- α-cristobalite SiO2(101) with 4.9 single silanols per nm², band of the O-H stretch of hydrogen-bonded OH bonded to Mo (one mode per cell) at the reacting site after the step O-MoCl3(OH)* + H2O → O-MoCl2(OH)2* + HCl (earlier: MoCl5 binds at O-H and loses Cl as HCl, then H2O replaces the grafted group's Cl with OH, releasing HCl), 1.6 nm² cell: r²SCAN+rVV10 (remark: not checked against measurements; the product may have lower forms) out-of-plane IR intensity per cell 120 km/mol
- bare Si(001)-2×1, band of the As-H stretch of AsH2 bonded to Si (the lower in wavenumber of 2 such; one mode per cell) at the reacting site after the step AsH3(g) → AsH2* + H* (at the two atoms of one dimer (bare Si and bare Ge)), A_cell = 2.4 nm²: r²SCAN+rVV10 (remark: not checked against measurements; the product may have lower forms) out-of-plane IR intensity per cell 0.6 km/mol
- NH2/NH-terminated β-Si3N4(0001) (6.0 NH2 nm⁻², 6.0 NH nm⁻²), band of the N-H stretch of hydrogen-bonded NH bonded to two Si (one mode per cell) at the reacting site after the step N-H* + HfBr4 → N-HfBr3* + HBr, A_cell = 1.5 nm²: r²SCAN+rVV10 (remark: not checked against measurements; the product may have lower forms) out-of-plane IR intensity per cell 43 km/mol